Computed values

Formula & Symmetry & Theory & Remark & Pugh's ratio B/G & Compressional wave velocity [km/s] & Transverse acoustic velocity [km/s] & Debye sound velocity v_D [km/s] & Θ_D [K] & Amorphous limit of the lattice thermal conductivity [W/(m·K)] \\
\hline
triclinic CaCuW2O8 & P-1, No. 2 & r2SCAN & - & 1.96 & 4.61 & 2.54 & 2.83 & 362 & 1.0 \\
EuRhIn2 & Cmcm & r2SCAN & metallic, and in good metals electrons carry most of the heat & 2.75 & 3.45 & 1.71 & 1.92 & 201 & 0.47 \\
monoclinic K2Na3AuO4 & C2/m, No. 12 & r2SCAN & - & 3.06 & 4.14 & 1.98 & 2.22 & 260 & 0.69 \\
monoclinic C3H5NO3 & P21/c, No. 14 & r2SCAN+rVV10 & - & 1.79 & 4.60 & 2.60 & 2.89 & 423 & 1.3 \\